DFT results

Be8HfTi3 (space group Fmmm) by r²SCAN-L -> density of states within about 0.4 eV of the Fermi level 0.608 states/eV per atom
Sn9Si7 (space group P3m1), under 2 GPa by GGA-PBEsol -> density of states within about 0.4 eV of the Fermi level 0.179 states/eV per atom